First-principles data

single Co adatom on one pseudomorphic layer of Ir grown on Cu(111); transition-state theory on RPBE (remark: not checked against measurements; probably depends on the cell's size; the added element's arrangement is assumed; the prefactor is assumed, and may be tenfold off); hopping rate per path in the easiest direction at 25 °C: 2.5e+08 s⁻¹; hopping rate per path in the easiest direction at 100 °C: 2.4e+09 s⁻¹; hopping rate per path in the easiest direction at 250 °C: 3.4e+10 s⁻¹; hopping rate per path in the easiest direction at 400 °C: 1.6e+11 s⁻¹